Calculated properties

Compound  Symmetry  System  Method  Remark  Result  experiment
GeBi2Sb2S7  P-3m1  -  rVV10  -  shear modulus (Hill average) 24.49 GPa; Young's modulus (Hill average) 61.19 GPa; elastic constant C11 96.04 GPa; elastic constant C12 28.60 GPa; elastic constant C13 23.44 GPa  -
wurtzite ZnTe  -  -2% uniaxial strain along [11-20]  DFT-LDA  -  electron effective mass 0.09 electron masses  unstrained ZnTe (F-43m): electron mass 0.12 m_e (average weighted mass)
Cd2Mg4Se3Te3  P3m1  -  GGA-PBEsol  -  electron effective mass 0.14 electron masses  -
triclinic Li2MgI4  P-1, No. 2  -  GGA-PBEsol  -  electron effective mass 0.37 electron masses  -
orthorhombic Bi2WO6  Aea2, No. 41  +2% biaxial strain in the (100) plane  GLLB-SC  -  calculated smallest direct gap 4.016 eV  -
1T-TiSe2  P-3m1, No. 164  -  RPA@r2SCAN  -  energy relative to the R-3m structure -4.69 meV/atom  -
tetragonal Mn4Fe4Ni  I4/mmm, No. 139  -  MEAM (force field)  -  lowest optical phonon at the zone centre (negative if imaginary) 90.56 cm⁻¹  -
cubic NaAu3HfTe4  P-43m, No. 215  -  r²SCAN  -  hole mass (harmonic mean over directions) 0.324 m_e  -
rhombohedral MgCd6Se5Te2  R3m, No. 160  -  GGA-PBEsol  doubtful: the gap is so narrow that the bands may be crossed or inverted  calculated smallest direct gap 0.046 eV  -
InGa2AlAs4  I-4  -  MACE-MPA-0 (machine-learned potential)  -  formation energy -0.34 eV per atom  -
orthorhombic BaScCuSe3  Cmcm, No. 63  -  HSE  -  calculated smallest direct gap 1.777 eV  -
orthorhombic YNiAl3  Pnma, No. 62  -0.75% uniaxial strain along [010]  r²SCAN  -  longest distance from Y to its first shell of neighbours 3.341 Å; mean transverse strain 0.192 %  -
orthorhombic ScNbF8  Amm2, No. 38  -  DD-RSH-CAM  -  calculated smallest direct gap 9.467 eV; median energy of the optical transitions 15.35 eV  -
orthorhombic CsRb3P2F10  Pmm2, No. 25  -  GGA-PBEsol  -  elastic Debye temperature 181.5 K  -
rhombohedral Si6H12N3OP  R3m, No. 160  -  r2SCAN+D3(BJ)  -  electron effective mass 0.71 electron masses  -
tetragonal RbNa2MnO4  I-4, No. 82  -  PBEsol+SOC  -  magnetic moment 0.25 μB per atom  -